Simulation summary

With PBEsol, we obtain for Pca2₁ Hf$_{0.5}$Zr$_{0.5}$O$_2$ with 6.25% Sn on the cation sites ((111) film at 0% biaxial strain, one quasi-random Hf15Zr15Sn2O64 cell, lowest unconstrained path found for polarization reversal in 32 formula units) (remark: not checked against measurements) an activation barrier for ferroelectric switching of 52.9 meV per formula unit. With HSE06 on r2SCAN+rVV10 geometries, we obtain for Ca/Hf co-substituted wurtzite Al$_{0.75}$Sc$_{0.25}$N with cation-site fractions of 8.33% Ca and 8.33% Hf (stress-free, one quasi-random Al28Sc12Hf4Ca4N48 cell, uniform polarization reversal through the layered hexagonal structure) (remark: not checked against measurements) an activation barrier for ferroelectric switching of 78.8 meV per formula unit.